First-principles data

Within DFT (r2SCAN), cubic Fe₃Ni₂Pd₆Si₂ (space group I4̄3m) is found to have a shear modulus of 62 GPa and a Young's modulus of 167 GPa. Within DFT (r2SCAN), Mg3Zr12N16 (space group Im-3m) is found to have a shear modulus of 170 GPa and a Young's modulus of 414 GPa. monoclinic Li₃Ag₄AuSi₄P₈ (space group P2) was studied in DFT (r2SCAN), where its shear modulus equals 37 GPa and its Young's modulus equals 96 GPa. orthorhombic Sn₃As₂Se (space group Immm) was studied in DFT (r2SCAN), where its shear modulus equals 27 GPa and its Young's modulus equals 72 GPa. Li4Bi3 (space group Immm) was studied in DFT-LDA, where its shear modulus equals 12 GPa and its Young's modulus equals 31 GPa. monoclinic CaV₄O₁₁ (space group C2/m) was studied in DFT (r2SCAN), where its shear modulus equals 21 GPa and its Young's modulus equals 51 GPa. rhombohedral Mn₂Fe₃Ni₃ (space group R3̄m) was studied in DFT (r2SCAN), where its shear modulus equals 78 GPa and its Young's modulus equals 202 GPa. Within DFT (r2SCAN), cubic Lu₃ZrN₄ (space group Pm3̄m) is found to have a shear modulus of 165 GPa and a Young's modulus of 392 GPa.